First-principles data

DFT-PBE run on NaLaSeTe in R3m, no. 160 finished: formation energy = -1.57 eV/atom
MACE-MPA-0 (machine-learned potential) run on GeSiC2 in P3m1, +3.6% biaxial strain in the (11-20) plane finished: lowest optical phonon at the zone centre (negative if imaginary) = 189.3 cm⁻¹